MS1 run on fergusonite yttrium tantalate (C2/c), cadmium atom occupying a tantalum lattice site, sublattice concentration 1/4 finished: cell spin magnetic moment = 3.001 Bohr magnetons, largest on-site spin moment = 0.662 Bohr magnetons
DFT (PBEsol) run on Li2AgMnCl6 (P1), neutral manganese-on-lithium antisite (site 2 of 2), supercell of 30 atoms finished: cell spin magnetic moment = 18 Bohr magnetons, largest on-site spin moment = 4.370 Bohr magnetons
HSE06+D3(BJ) run on In5Ga3Se5S3 (P3m1), Hg substituting for Ga (site 2 of 3), 11.1% Hg (remark: doubtful) finished: cell spin magnetic moment = 1 Bohr magnetons
BEEF-vdW run on VFe4Al3 (P4/mmm), neutral missing iron atom (8-fold site), supercell of 32 atoms (remark: doubtful) finished: cell spin magnetic moment = 4.505 Bohr magnetons
r2SCAN+rVV10 run on kagome-staircase nickel orthovanadate, ruthenium atom occupying a vanadium lattice site, sublattice concentration 1/4 finished: cell spin magnetic moment = 11 Bohr magnetons, largest on-site spin moment = 1.617 Bohr magnetons
AM05 run on Cs2MoOBr5 (I4mm), S substituting for O, 1 in 4 finished: cell spin magnetic moment = 3.999 Bohr magnetons, largest on-site spin moment = 0.905 Bohr magnetons
DSH run on In7AlP7As (Pm), neutral missing indium atom (site 4 of 7), supercell of 32 atoms (remark: doubtful) finished: cell spin magnetic moment = 0.500 Bohr magnetons, largest on-site spin moment = 0.309 Bohr magnetons
r2SCAN meta-GGA run on Ca5Ir3O12 (P-62m), Er substituting for Ca (6-fold site), 1 in 10 (remark: doubtful) finished: cell spin magnetic moment = 12 Bohr magnetons
DFT (PBEsol) run on RbNa2AcI6 (R3), Ti substituting for Ac, 1 in 4 finished: cell spin magnetic moment = 1 Bohr magnetons, largest on-site spin moment = 0.930 Bohr magnetons
DFT (PBEsol) run on K2NiF4-type Ba2ZrO4, cesium atom occupying a barium lattice site, sublattice concentration 1/10 (remark: doubtful: the moment doesn't fit the electron count, so bands are partly filled on this k-mesh) finished: cell spin magnetic moment = 0.842 Bohr magnetons, largest on-site spin moment = 0.148 Bohr magnetons
AM05 run on RaBiO2I (Cmcm), tellurium atom occupying an iodine lattice site, sublattice concentration 1/8 finished: cell spin magnetic moment = 1 Bohr magnetons
r2SCAN meta-GGA run on Ca2Sb2O7 (Imma), Sn substituting for Sb (site 1 of 2), 1 in 8 finished: cell spin magnetic moment = 1 Bohr magnetons, largest on-site spin moment = 0.271 Bohr magnetons
DFT-LDA run on GaAl4P2As3 (R3m), neutral missing arsenic atom (site 3 of 3), supercell of 70 atoms (remark: doubtful) finished: cell spin magnetic moment = 0.479 Bohr magnetons, largest on-site spin moment = 0.036 Bohr magnetons
DFT (PBEsol) run on beta-Mn3Al9Si, cadmium atom occupying an aluminum lattice site (13-fold site), sublattice concentration 1/18 (remark: doubtful: the moment doesn't fit the electron count, so bands are partly filled on this k-mesh) finished: cell spin magnetic moment = 4.027 Bohr magnetons, largest on-site spin moment = 1.194 Bohr magnetons
HSE06 hybrid DFT run on Sn3Br2I4 (P-3m1), indium atom occupying a tin lattice site (next to 3 Br and 3 I), sublattice concentration 1/12 (remark: doubtful) finished: cell spin magnetic moment = 1 Bohr magnetons, largest on-site spin moment = 0.370 Bohr magnetons
r2SCAN+D3(BJ) run on InSbCl6 (P312), neutral antimony interstitial, supercell of 24 atoms (remark: doubtful) finished: cell spin magnetic moment = 0.333 Bohr magnetons, largest on-site spin moment = 0.063 Bohr magnetons